Computed values

HSE06+SOC run on In0.3125Al0.3125Ga0.375As/In0.625Al0.375As0.1875P0.8125, coherently strained to (001)-oriented In0.625Al0.375As finished: CBO (second layer relative to the first layer) = 0.336 eV, VBO (first layer relative to the second layer) = 0.352 eV, theoretical E_g(first layer) = 1.01 eV, theoretical E_g(second layer) = 1.70 eV
r²SCAN+rVV10 with HSE06 band edges run on 1L-PtTe2/1L-WTe2 (remark: this method failed a lab check: barrier for holes) finished: VBO (bottom layer relative to the top layer) = -0.267 eV